Simulation summary

G0W0@r2SCAN + r2SCAN+rVV10 relaxation energies predicts that the point defect Cu<sub>Hf</sub> in 1T-hafnium disulfide (space group #164) (remark: less sure for a partly filled d or f shell; a charge may not be stable; a doubtful quasiparticle; not converged with the cell's size; not checked against measurements) has a (+1/0) thermodynamic transition level above the valence band edge of 0.13 eV. DD-RSH-CAM gives the point defect Au<sub>Zr</sub> in zircon-type ZrSiO<sub>4</sub> (remark: spin-orbit coupling matters here, and is left out; less sure for a partly filled d or f shell; the carriers may be the host's own; a charge may not be stable) a (+3/+2) thermodynamic transition level above the valence band edge of 0.85 eV and a (+3/+2) thermodynamic transition level below the conduction band edge of 7.15 eV. rev-vdW-DF2 predicts that Nb substitutional at the In site of freestanding single-layer InSe (remark: such values missed their lab check) has a (+2/+1) thermodynamic transition level above the valence band edge of -0.20 eV, a (+2/+1) thermodynamic transition level below the conduction band edge of 1.67 eV, a (+2/+1) charge transition level relative to the vacuum level of -6.36 eV, a (+1/0) thermodynamic transition level above the valence band edge of 0.64 eV, a (+1/0) thermodynamic transition level below the conduction band edge of 0.83 eV and a (+1/0) charge transition level relative to the vacuum level of -5.52 eV. r2SCAN+rVV10+SOC gives an adatom of Mn on free-standing monolayer 2H-WS2 (remark: such values missed their lab check) a (+2/+1) thermodynamic transition level above the valence band edge of -0.88 eV, a (+2/+1) thermodynamic transition level below the conduction band edge of 2.59 eV, a (+2/+1) charge transition level relative to the vacuum level of -6.60 eV, a (+1/0) thermodynamic transition level above the valence band edge of 1.19 eV, a (+1/0) thermodynamic transition level below the conduction band edge of 0.52 eV and a (+1/0) charge transition level relative to the vacuum level of -4.53 eV. G0W0@r2SCAN + r2SCAN+rVV10 relaxation energies predicts that the point defect Rh<sub>Al</sub> in aluminum antimonide (space group #216) (remark: spin-orbit coupling matters here, and is left out; less sure for a partly filled d or f shell; a charge may not be stable; not converged with the cell's size; not checked against measurements) has a (+2/+1) thermodynamic transition level above the valence band edge of 0.09 eV. DD-r2SCAN predicts that the Sc<sub>Hf</sub>–C<sub>O</sub> center in hafnium oxide (space group #29) (in its lowest form at each charge) (remark: not checked against measurements) has a (+3/+2) thermodynamic transition level above the valence band edge of 3.11 eV, a pressure coefficient of the (+3/+2) transition level relative to the valence band maximum of -21 meV/GPa and a shift per unit pressure of the (+3/+2) trap depth measured from the conduction band edge, E<sub>C</sub> − E<sub>T</sub> of 33 meV/GPa. DD-r2SCAN gives the point defect Pd<sub>Ga</sub> in zinc-blende gallium phosphide (space group #216) (in its lowest form at each charge) (remark: the spin is unsure; not checked against measurements) a (-1/-2) thermodynamic transition level above the valence band edge of 1.48 eV, a pressure coefficient of the (-1/-2) transition level relative to the valence band maximum of 4 meV/GPa and a shift per unit pressure of the (-1/-2) trap depth measured from the conduction band edge, E<sub>C</sub> − E<sub>T</sub> of -22 meV/GPa. HISS predicts that N on O's site next to a vacancy of O in α-Al2O3 (space group R-3c) (net spin 1 μB at charge 0 and 0 μB at charge -1) (remark: this method missed its lab check) has a (0/-1) thermodynamic transition level above the valence band edge of 5.42 eV and a (0/-1) thermodynamic transition level below the conduction band edge of 4.03 eV. hybrid DFT (HSE06) predicts that La on Zr's site next to Y on Hf's site in HfZrO4 (space group Pc) (an ordered alloy, in its lowest form at each charge) (remark: the pair may not be bound; not checked against measurements) has a (0/-2) thermodynamic transition level above the valence band edge of 1.09 eV, a pressure coefficient of the (0/-2) transition level relative to the valence band maximum of 2 meV/GPa and a shift per unit pressure of the (0/-2) trap depth measured from the conduction band edge, E<sub>C</sub> − E<sub>T</sub> of 8 meV/GPa. hybrid DFT (HSE06) predicts that the V<sub>O</sub>–Mg<sub>Zn</sub> center in wurtzite zinc oxide (space group #186) (net spin 1 μB at charge +1 and 0 μB at charge 0) (remark: one charge is never the lowest (negative U); the pair isn't bound at some charges) has a (+1/0) thermodynamic transition level above the valence band edge of 1.49 eV and a (+1/0) thermodynamic transition level below the conduction band edge of 1.05 eV. hybrid DFT (HSE06) predicts that the N<sub>O</sub>–Li<sub>Zn</sub> center in IGZO (space group #10) (with its cations ordered, on the O site with 2 Ga + 2 Zn neighbours at a mean 2.03 Å, net spin 2 μB at charge +2 and 1 μB at charge +1, in a metastable form at charge +2) (remark: one charge is never the lowest (negative U)) has a (+2/+1) thermodynamic transition level above the valence band edge of 0.85 eV and a (+2/+1) thermodynamic transition level below the conduction band edge of 2.16 eV. hybrid DFT (HSE06) predicts that the P<sub>Si</sub>–B<sub>Si</sub> center in sinoite (disilicon dinitride oxide) (in its lowest form at each charge) (remark: its two charges lie on unlike sites or axes; not checked against measurements) has a (+1/0) thermodynamic transition level above the valence band edge of 0.23 eV, a pressure coefficient of the (+1/0) transition level relative to the valence band maximum of 59 meV/GPa and a shift per unit pressure of the (+1/0) trap depth measured from the conduction band edge, E<sub>C</sub> − E<sub>T</sub> of -1 meV/GPa. r2SCAN with HSE06 band edges gives the point defect P<sub>O</sub> in bixbyite yttrium oxide (remark: an unsure finite-size correction; the host's gap may be too narrow; this method missed its lab check) a (+7/+5) thermodynamic transition level above the valence band edge of 0.95 eV and a (+7/+5) thermodynamic transition level below the conduction band edge of 4.70 eV. DD-r2SCAN predicts that the V<sub>N</sub>–O<sub>N</sub> center in beta-silicon nitride (on the N site with 3 Si neighbours at a mean 1.73 Å and the N site with 3 Si neighbours at a mean 1.74 Å, net spin 0 μB at charge -2 and 1 μB at charge -3) has a (-2/-3) thermodynamic transition level above the valence band edge of 5.62 eV and a (-2/-3) thermodynamic transition level below the conduction band edge of 1.33 eV. DFT (r2SCAN) gives the Te<sub>Si</sub>–Sn<sub>Si</sub> center in diamond cubic silicon (in its lowest form at each charge) a (+1/0) thermodynamic transition level above the valence band edge of 0.70 eV, a pressure coefficient of the (+1/0) transition level relative to the valence band maximum of -13 meV/GPa and a shift per unit pressure of the (+1/0) trap depth measured from the conduction band edge, E<sub>C</sub> − E<sub>T</sub> of -5 meV/GPa. hybrid DFT (HSE06) gives the point defect F<sub>i</sub> in ordered GeSe<sub>0.25</sub>S<sub>0.75</sub> (space group #2) (an ordered alloy) (remark: a lower state may be missing; this method missed its lab check) a (+1/-1) thermodynamic transition level above the valence band edge of 1.01 eV and a (+1/-1) thermodynamic transition level below the conduction band edge of 0.62 eV. HSEsol gives the Li<sub>i</sub>–Li<sub>Ga</sub> center in wurtzite gallium nitride (in its lowest form at each charge) (remark: not checked against measurements) a (+1/0) thermodynamic transition level above the valence band edge of 0.20 eV, a pressure coefficient of the (+1/0) transition level relative to the valence band maximum of -9 meV/GPa and a shift per unit pressure of the (+1/0) trap depth measured from the conduction band edge, E<sub>C</sub> − E<sub>T</sub> of 45 meV/GPa. HSE06 on r2SCAN geometries predicts that an additional molybdenum atom in the amorphous CaMgSi<sub>2</sub>O<sub>6</sub> matrix (mean over cells' lowest sites) (remark: not checked against measurements; a learned potential made the glass) has a (+4/+3) thermodynamic transition level above the valence band edge of 1.65 eV, a (+3/+1) thermodynamic transition level above the valence band edge of 3.79 eV and a (+1/0) thermodynamic transition level above the valence band edge of 4.44 eV. hybrid DFT (HSE06) gives As_Mo defect in a free-standing 2H-MoS<sub>2</sub> monolayer (remark: such values missed their lab check) a (+1/0) thermodynamic transition level above the valence band edge of 0.26 eV, a (+1/0) thermodynamic transition level below the conduction band edge of 1.96 eV, a (+1/0) charge transition level relative to the vacuum level of -6.12 eV, a (0/-1) thermodynamic transition level above the valence band edge of 1.10 eV, a (0/-1) thermodynamic transition level below the conduction band edge of 1.12 eV and a (0/-1) charge transition level relative to the vacuum level of -5.27 eV. DFT (r2SCAN) gives the Si<sub>Zr</sub>–C<sub>O</sub> center in monoclinic zirconia (space group #14) (in its lowest form at each charge) (remark: its two charges lie on unlike sites or axes; not checked against measurements) a (+2/-2) thermodynamic transition level above the valence band edge of 2.67 eV, a pressure coefficient of the (+2/-2) transition level relative to the valence band maximum of 24 meV/GPa and a shift per unit pressure of the (+2/-2) trap depth measured from the conduction band edge, E<sub>C</sub> − E<sub>T</sub> of -23 meV/GPa. DD-RSH-CAM gives the point defect B<sub>i</sub> in ordered AlSb<sub>0.75</sub>As<sub>0.25</sub> (space group #215) (an ordered alloy) (remark: a lower state may be missing; spin-orbit coupling matters here, and is left out; a charge may not be stable; this method missed its lab check) a (+1/0) thermodynamic transition level above the valence band edge of 1.01 eV, a (+1/0) thermodynamic transition level below the conduction band edge of 0.46 eV, a (0/-1) thermodynamic transition level above the valence band edge of 1.07 eV and a (0/-1) thermodynamic transition level below the conduction band edge of 0.41 eV. HISS gives the point defect Ir<sub>Ti</sub> in rutile titanium dioxide (net spin 3 μB at charge +2 and 2 μB at charge +1) (remark: depends on the cell's size; this method missed its lab check) a (+2/+1) thermodynamic transition level above the valence band edge of 1.24 eV and a (+2/+1) thermodynamic transition level below the conduction band edge of 2.91 eV. hybrid DFT (HSE06) gives Br on Sb's site in Al2SbAs (space group P-4m2) (an ordered alloy) (remark: spin-orbit coupling matters here, and is left out) a (+2/0) thermodynamic transition level above the valence band edge of 0.82 eV and a (+2/0) thermodynamic transition level below the conduction band edge of 0.52 eV. PBEsol on r2SCAN geometries predicts that an extra Ge atom in porous organosilicate glass (SiCOH) with two methyl groups to three Si (mean over cells' lowest sites) (remark: not checked against measurements; the glass is a bond-switching model) has a (+2/0) thermodynamic transition level above the valence band edge of 1.51 eV. hybrid DFT (HSE06) gives the point defect C<sub>i</sub> in stibnite antimony trisulfide (space group #62) (remark: a lower state may be missing; this method missed its lab check) a (+4/+2) thermodynamic transition level above the valence band edge of 0.59 eV, a (+4/+2) thermodynamic transition level below the conduction band edge of 1.25 eV, a (+2/-2) thermodynamic transition level above the valence band edge of 0.96 eV and a (+2/-2) thermodynamic transition level below the conduction band edge of 0.87 eV. G0W0@r2SCAN + r2SCAN+rVV10 relaxation energies predicts that Rh on Pb's site in galena (PbS) (space group Fm-3m) (remark: spin-orbit coupling matters here, and is left out; less sure for a partly filled d or f shell; not converged with the cell's size; not checked against measurements) has a (+1/0) thermodynamic transition level above the valence band edge of 0.76 eV. r2SCAN+rVV10 on r2SCAN geometries gives an extra Ni atom in ordinary-density amorphous SiO<sub>2</sub> built by bond switching (mean over cells' lowest sites) (remark: not checked against measurements; the glass is a bond-switching model) a (+2/+1) thermodynamic transition level above the valence band edge of 1.53 eV, a (+1/0) thermodynamic transition level above the valence band edge of 3.68 eV and a (0/-1) thermodynamic transition level above the valence band edge of 5.03 eV. hybrid DFT (HSE06) gives the V<sub>N</sub>–Hf<sub>Al</sub> center in w-aluminum nitride (net spin 1 μB at charge +3 and 0 μB at charge +2) (remark: the pair isn't bound at some charges) a (+3/+2) thermodynamic transition level above the valence band edge of 0.47 eV and a (+3/+2) thermodynamic transition level below the conduction band edge of 5.12 eV. HISS predicts that the V<sub>O</sub>–Ca<sub>Ga</sub> center in beta-gallium oxide (on the Ga site with 6 O neighbours at a mean 2.00 Å and the O site with 3 Ga neighbours at a mean 1.87 Å, net spin 1 μB at charge 0 and 0 μB at charge -1, in a metastable form at charge 0) (remark: one charge is never the lowest (negative U); this method missed its lab check) has a (0/-1) thermodynamic transition level above the valence band edge of 2.91 eV and a (0/-1) thermodynamic transition level below the conduction band edge of 2.48 eV. PBEsol on r2SCAN geometries predicts that Ag interstitial in a-SiOCN with 11% H (mean over cells' lowest sites) (remark: not checked against measurements; the glass is a bond-switching model) has a (+1/-1) thermodynamic transition level above the valence band edge of 2.16 eV. hybrid DFT (HSE06) predicts that the point defect Ru<sub>Al</sub> in ordered AlSb<sub>0.125</sub>As<sub>0.875</sub> (space group #216) (an ordered alloy, on the 16e site with 3 As + 1 Sb neighbours at a mean 2.49 Å) (remark: less sure for a partly filled d or f shell) has a (+1/0) thermodynamic transition level above the valence band edge of 0.75 eV, a (+1/0) thermodynamic transition level below the conduction band edge of 0.92 eV, a (0/-1) thermodynamic transition level above the valence band edge of 1.28 eV and a (0/-1) thermodynamic transition level below the conduction band edge of 0.39 eV. PBEsol on r2SCAN geometries gives an additional cobalt atom in the amorphous La<sub>2</sub>Hf<sub>2</sub>O<sub>7</sub> matrix (mean over cells' lowest sites) (remark: not checked against measurements; a learned potential made the glass) a (+3/+2) thermodynamic transition level above the valence band edge of 0.99 eV, a (+2/+1) thermodynamic transition level above the valence band edge of 2.02 eV, a (+1/0) thermodynamic transition level above the valence band edge of 2.23 eV and a (0/-1) thermodynamic transition level above the valence band edge of 2.67 eV.